When an O atom (bonded to 2 In, 1 Ga and 1 Zn; 2.36 Å from the defect) at an O vacancy (charge 0; the missing O was bonded to 2 In and 1 Ga; nearest metals In at 1.9 Å, In at 2.0 Å, Ga at 2.9 Å, Zn at 3.9 Å and Zn at 4.0 Å) in amorphous InGaZnO4 of low density (5.53 g/cm³) is calculated with LAK on r²SCAN geometries (remark: such values missed their lab check; a learned potential made the glass; the sign means little, as η is near 1), the ¹⁷O quadrupolar coupling constant C_Q is -2.54 MHz.

When an O atom (bonded to 1 Ga and 2 Zn at 1.80 to 2.00 Å) in amorphous In-Ga-Zn-O (In:Ga:Zn = 1:3:2) (defect-free, quenched sample 4) is calculated with HSE06 on r²SCAN geometries (remark: such values missed their lab check; a learned potential made the glass), the ¹⁷O quadrupolar coupling constant C_Q is 5.36 MHz.